DFT results

Hf2MnIn (P4/mmm) / vdW-DF2 / volume 20 Å³ per atom
WSn2S4Se2 (P3m1) / HSE06+D3(BJ) (remark: doubtful: the gap is so narrow that the bands may be crossed or inverted) / calculated minimum vertical band gap 1.056 eV
Ru₃CoSc₄C₈ (#121), at 3 GPa / PBEsol / electronic DOS in a window of about ±0.4 eV centered on the Fermi energy 0.427 states/eV per atom
HfLi₂Ba₂S₅ (#12) / r2SCAN / formation energy from the elements -2.0 eV per atom
Ba4AsSe3 (Pm-3m) / WC / electronic DOS in a window of about ±0.2 eV centered on the Fermi energy 0.522 states/eV per atom / Voigt–Reuss–Hill shear modulus 19.59 GPa / Young's modulus E in the Hill approximation 50.37 GPa / elastic tensor component C11 85.81 GPa / elastic tensor component C12 15.84 GPa / elastic tensor component C44 13.01 GPa
Na₃PO₄ (trisodium phosphate) (#121) / r2SCAN / mass density 2.536 g cm⁻³ / mean nearest-neighbour (NN) spacing 1.824 Å / cell parameter a 4.887 Å / length of lattice vector c 8.986 Å / average Na-site bond length (4 nearest neighbors) 2.284 Å
InNa₃Cl₆ (#146), at 2 GPa / PET-OMat-S (machine-learned potential) / volume 24 Å³ per atom
CrGeAl₂ (#139), at 5 GPa / BEEF-vdW / total magnetic moment per atom 0.0 μB per atom
Mg3YTe4 (Cmmm), +1% biaxial strain in the (001) plane / PET-MAD-S 1.6 (machine-learned potential) / volume 28 Å³ per atom
TiNb₂Pb₃O₉ (#164) / MACE-MPA-0 (machine-learned potential) / elastic tensor component C44 59.53 GPa / νH 0.351 / polycrystalline longitudinal elastic wave velocity vl 5.378 km/s / vt (polycrystal) 2.576 km/s / elastic Debye temperature θD 361.9 K
Ca₄N₂HCl (#166) / GW (G₀W₀@r²SCAN) / calculated energy band gap 3.5 eV
BiSbSeTe₂ (#160) / r²SCAN+D3(BJ) / electron effective mass m* 0.24 mₑ
Hg3Zn4Te7 (R3m) / HSE06 / calculated energy band gap 0.8 eV
Y2Re2CSi2 (C2/m) / LAK / calculated energy band gap 0.0 eV
ordered Ga₀.₅Al₀.₅Bi (#25), -1.5% biaxial strain parallel to (001) / r2SCAN / mean in-plane stress (negative in compression) -1.040 GPa
Au2PSe (R-3m) / PBEsol / electronic DOS in a window of about ±0.2 eV centered on the Fermi energy 0.466 states/eV per atom / avg. Fermi velocity vF 8.104 10⁵ m/s
Al₄NiPt₂Rh (#65) / PBEsol / electronic DOS in a window of about ±0.2 eV centered on the Fermi energy 0.388 states/eV per atom
ZnKRbTe (#216) / AM05 / volume 35 Å³ per atom
VNaCs₂I₆ (#164), +3% shear deformation between [11̄00] and [0001] / MACE-MPA-0 (machine-learned potential) / E_strain 0.378 meV per atom / shearing stress (τ) 0.087 GPa
MoV₂Se₆ (#2), P1̄-ordered / HSE06+D3(BJ) / calculated energy band gap 0.0 eV
Pt₆CoCr (#99) / PET-OMat-S (machine-learned potential) / Voigt–Reuss–Hill shear modulus 82.72 GPa / Young's modulus E in the Hill approximation 218.1 GPa / elastic tensor component C11 275.3 GPa / elastic tensor component C12 159.3 GPa / elastic tensor component C13 163.9 GPa / elastic tensor component C33 275.9 GPa
AlRu₃Cr₂ (#123) / r2SCAN / electronic DOS in a window of about ±0.2 eV centered on the Fermi energy 0.801 states/eV per atom / spin polarisation of the electronic states near the Fermi level 86.01 % / maximum atom-resolved spin moment 1.989 Bohr magnetons
Ta2Al3 (Cmcm), at 15 GPa / r2SCAN / volume 15 Å³ per atom
Rh2RuAl4 (R3m), -1% biaxial strain in the (0001) plane / r2SCAN / cell parameter a 2.789 Å / length of lattice vector c 44.22 Å / mass density 6.939 g cm⁻³ / mean nearest-neighbour (NN) spacing 2.552 Å / distance from aluminum to the closest atom in its first coordination shell 2.544 Å / maximum first-shell Al–neighbour separation r_max 2.838 Å
Cr₂Sr₃N₈ (#166) / r2SCAN (remark: doubtful: the average over energy may be far from the value at the Fermi level itself, and can even change the other way) / electronic DOS in a window of about ±0.4 eV centered on the Fermi energy 0.160 states/eV per atom
RhLiSe₂ (#164), at 16 GPa / HSE06 / cell parameter a 3.629 Å / length of lattice vector c 5.226 Å / mass density 7.462 g cm⁻³ / mean nearest-neighbour (NN) spacing 2.456 Å / distance from selenium to the closest atom in its first coordination shell 2.442 Å / maximum first-shell Se–neighbour separation r_max 2.497 Å
AgLaSeSO₈ (#156), +2.4% biaxial strain parallel to (0001) / HSE06 / calculated energy band gap 4.8 eV
AlCd₂NS₂ (#36) / TPSSh / calculated energy band gap 2.3 eV
NiGeO₃ (#148), R3̄-ordered, unlike-pair fraction 25% / Hartree-Fock / maximum atom-resolved spin moment 1.898 Bohr magnetons
BeP₂ (beryllium diphosphide) (#14), -0.5% biaxial strain parallel to (010) / HSE06 / maximum first-shell Be–neighbour separation r_max 2.220 Å / lattice strain perpendicular to the (010) planes 0.221 %
AgLi₃I₄ (#7) / PBEsol / volume 32 Å³ per atom
FeYB (#129) / LDA / electronic DOS in a window of about ±0.2 eV centered on the Fermi energy 1.104 states/eV per atom / maximum atom-resolved spin moment 0.000 Bohr magnetons